DFT results

[r2SCAN meta-GGA] Cl3CrRb [C2/c], (1 0 0) surface, 12.0 Å thick film (remark: not the ground state): electron affinity = 2.8 eV
[HSE06 hybrid DFT] Cd4MgSe2Te3 [Cm], (0 1 0) surface, 8.9 Å thick film: calculated smallest direct gap = 2.390 eV
[r2SCAN meta-GGA] AlCu4GaScTi [P4/mmm]: lattice constant a = 4.276 Å, lattice constant c = 6.075 Å
[DFT (PBEsol)] Fe3N2 [Pnma], (0 0 1) surface, 5.5 Å thick film: surface energy = 2.2 J/m2
[AM05] CSZr2 MAX phase [P6_3/mmc], neutral Zr vacancy, 32-site supercell, all Δμ = 0 relative to the elemental phases (remark: doubtful: it includes the strain energy of another functional's geometry): defect formation energy = 5.1 eV
[DFT (PBEsol)] beta-Ge3N4, Li incorporated on the Ge sublattice, on 1 of 18 sublattice sites: substitution energy = 4.7 eV
[HISS+SOC] Ca2CuLa [P4mm], (1 1 0) surface, 10.2 Å thick film (remark: doubtful: it includes the strain energy of another functional's geometry): surface energy = 0.6 J/m2
[SCAN+rVV10] TiRhSi [Pnma], (100) surface, 12.4 Å film: work function = 3.5 eV
[r2SCAN+D3(BJ)] CdCl2 [R-3m], sheet, number of layers: 2: mean distance to the nearest neighbour = 2.643 Å, height between the outermost atoms = 8.782 Å, mean spacing of the layers = 5.884 Å
[BEEF-vdW] InPd3 [Pm-3m]: density of states within about 0.4 eV of the Fermi level = 0.794 states/eV per atom
[HSE06 hybrid DFT] MoNb3Ru2 [Cmmm], (1 0 0) surface, 8.9 Å thick film (remark: doubtful: it includes the strain energy of another functional's geometry): surface energy = 2.7 J/m2
[PBEsol+SOC] Ce2InPd2 [P4/mbm] (remark: doubtful): density of states within about 0.2 eV of the Fermi level = 2.798 states/eV per atom, largest spin moment on one atom = 0.033 μB